Within PBEsol, Pb2ZrTiO6 in P4mm (uniaxial [110] strain of -2%) is found to have a strain energy per atom of 2.860 meV per atom and an axial stress under uniaxial loading (tensile positive) of -3.325 GPa.

Al3PAs2 in I-4m2 (+3.6% strain along the [001] axis, no transverse cell relaxation) was studied in GFN1-xTB (tight binding), where its strain energy per atom equals 8.029 meV per atom and its axial stress under uniaxial loading (tensile positive) equals 3.267 GPa.

Within EAM (force field), Ni3Fe in R-3m (ε_biax = -1% in the (0001) plane) is found to have a strain energy per atom of 2.599 meV per atom and a mean in-plane normal stress in the tension-positive convention of -3.883 GPa.

CsRbGa6 in Cm (sheared by +3.6% between the [010] and [100] axes) was studied in PBEsol, where its strain energy per atom equals 2.636 meV per atom and its tangential stress equals 0.931 GPa.

Within PET-MAD-S 1.6 (machine-learned potential), CdZnO2 in P3m1 (ε_biax = +3% in the (0001) plane) is found to have a strain energy per atom of 10.07 meV per atom and a mean in-plane normal stress in the tension-positive convention of 3.809 GPa.

Within PET-OMat-S (machine-learned potential), GaScO3 in R-3 (uniaxial [11-20] strain of +0.75%) is found to have a strain energy per atom of 0.389 meV per atom and an axial stress under uniaxial loading (tensile positive) of 1.538 GPa.

Within PET-MAD-S 1.6 (machine-learned potential), monoclinic CoGe in C2/m (under biaxial strain of +4.5% in the (001) plane, other dimensions fixed) is found to have a strain energy per atom of 50.73 meV per atom and a mean in-plane normal stress in the tension-positive convention of 12.51 GPa.

InGaN2 in P3m1 (uniaxial [0001] strain of -1.2%) was studied in GFN1-xTB (tight binding), where its strain energy per atom equals 0.948 meV per atom and its axial stress under uniaxial loading (tensile positive) equals -1.650 GPa.

Within PET-MAD-S 1.6 (machine-learned potential), BaSrGa8 in C2/m (uniaxial [100] strain of +2%) is found to have a strain energy per atom of 2.071 meV per atom and an axial stress under uniaxial loading (tensile positive) of 1.490 GPa.

W3GeSi5 in Fmm2 (uniaxial [001] strain of -3%) was studied in r2SCAN, where its strain energy per atom equals 21.96 meV per atom and its axial stress under uniaxial loading (tensile positive) equals -17.69 GPa.

Within SevenNet-l3i5 (machine-learned potential), GaAl2N3 in Cm (uniaxial [100] strain of -3.6%) is found to have a strain energy per atom of 12.61 meV per atom and an axial stress under uniaxial loading (tensile positive) of -10.19 GPa.

MgZnCl4 in P-4m2 (uniaxial [110] strain of +1%) was studied in PET-MAD-S 1.6+D3(BJ) (machine-learned potential), where its strain energy per atom equals 0.082 meV per atom and its axial stress under uniaxial loading (tensile positive) equals 0.121 GPa.